First-principles data

When hexagonal InFeO3 (P63/mmc) (at 3 GPa) is calculated with r²SCAN (remark: not the ground state), the frequency of the lowest Γ-point optical mode (negative values denote imaginary frequencies) is 79.26 cm⁻¹.
When orthorhombic NiTa₂ (Fmmm) is calculated with r²SCAN, the frequency of the lowest Γ-point optical mode (negative values denote imaginary frequencies) is 88.13 cm⁻¹.
When Cs2K2ZnP2 (R-3m) (-0.75% biaxial strain in the (11-20) plane) is calculated with r²SCAN, the frequency of the lowest Γ-point optical mode (negative values denote imaginary frequencies) is 39.97 cm⁻¹, the orientationally averaged electronic relative permittivity εr,∞ is 4.475 and the n_avg (long-wavelength limit, mean over directions) is 2.115.
We ran LDA on tetragonal InSc₂YN (P4/mmm) (uniaxial strain ε = +0.75% along [110]) and found that its frequency of the lowest Γ-point optical mode (negative values denote imaginary frequencies) is 112.6 cm⁻¹.
When CrMn2Ni (Fm-3m) (+3.6% biaxial strain in the (001) plane, other dimensions held) is calculated with PET-OMat-S (machine-learned potential), the frequency of the lowest Γ-point optical mode (negative values denote imaginary frequencies) is 166.7 cm⁻¹.
When tetragonal AlNi₂Mo (P4/mmm) (sheared by +3% between the [110] and [001] axes) is calculated with PBEsol, the frequency of the lowest Γ-point optical mode (negative values denote imaginary frequencies) is 162.1 cm⁻¹.
We ran HSE06 on cubic NbGaF₆ (Fm-3m) and found that its frequency of the lowest Γ-point optical mode (negative values denote imaginary frequencies) is 17.95 cm⁻¹.
We ran vdW-DF2 on orthorhombic AlGaB₂P₄ (Amm2) and found that its frequency of the lowest Γ-point optical mode (negative values denote imaginary frequencies) is 114.2 cm⁻¹.
We ran HSE06 on L12 FePt3 (Pm-3m) (+3% uniaxial strain along [110]) (remark: not the ground state) and found that its frequency of the lowest Γ-point optical mode (negative values denote imaginary frequencies) is 96.34 cm⁻¹.
We ran PBEsol on Sn5SSe3Te (I4mm) and found that its frequency of the lowest Γ-point optical mode (negative values denote imaginary frequencies) is -61.82 cm⁻¹.
When tetragonal Bi₂GeS (I-42d) is calculated with LDA (remark: doubtful: it relaxed to a cell whose proportions differ from the given one's by over 8%), the frequency of the lowest Γ-point optical mode (negative values denote imaginary frequencies) is -76.69 cm⁻¹.
We ran HISS on ZrNbAs (I4/mmm) (-0.8% biaxial strain in the (001) plane) and found that its frequency of the lowest Γ-point optical mode (negative values denote imaginary frequencies) is 121.4 cm⁻¹.
We ran PBEsol on tetragonal Al₅In₂P₇ (I-4m2) and found that its frequency of the lowest Γ-point optical mode (negative values denote imaginary frequencies) is 52.89 cm⁻¹, its orientationally averaged electronic relative permittivity εr,∞ is 8.977, its directionally averaged lattice thermal conductivity κL at room temperature is 25.34 W/mK, its κL (⊥ c, 300 K) is 32.29 W/mK, its average lattice thermal conductivity of the isotopically pure crystal at room temperature is 25.38 W/mK and its n_avg (long-wavelength limit, mean over directions) is 2.996.
We ran r²SCAN on NiZrGe half-Heusler and found that its frequency of the lowest Γ-point optical mode (negative values denote imaginary frequencies) is 214.6 cm⁻¹, its directionally averaged lattice thermal conductivity κL at room temperature is 19.67 W/mK and its average lattice thermal conductivity of the isotopically pure crystal at room temperature is 23.09 W/mK.
We ran PBEsol on Na2GeTeO6 (R-3) (on the lattice of Na2TiTeO6) and found that its frequency of the lowest Γ-point optical mode (negative values denote imaginary frequencies) is 84.96 cm⁻¹.
We ran rev-vdW-DF2 on rhombohedral PtLa₂Te (R-3m) and found that its frequency of the lowest Γ-point optical mode (negative values denote imaginary frequencies) is 78.92 cm⁻¹.